Simulation summary

[PBE] Cs4I3Br in Im-3m (remark: without LO-TO splitting): highest-frequency Γ mode without LO–TO splitting = 63 cm-1
[PBE] ordered In₀.₅Ga₀.₅S, ultrathin sheet: computed bandgap energy = 1.63 eV
[HSE06@PBE] SnGeO2 in P4/nmm: computed direct band gap = 2.675 eV
[PET-OMat-S (machine-learned potential)] InBNSb in P3m1 (remark: doubtful: it includes the strain energy of another functional's geometry): ΔHf = 0.59 eV/atom
[HSE06] InAlPSb in Pmm2, -1.5% biaxial strain parallel to (010): computed bandgap energy = 0.68 eV
[r2SCAN] In in R-3m: DOS near EF (about ±0.4 eV) = 0.405 states/eV per atom
[PBE] Al₃BAs₄ in Cm: mean distance between the As site and its first-shell neighbors = 2.353 Å
[PBE+D3] In4Ga2Se5S, sheet, +1.5% biaxial strain in its plane (remark: doubtful): hole effective mass (harmonic mean over directions) = 4.060 m_0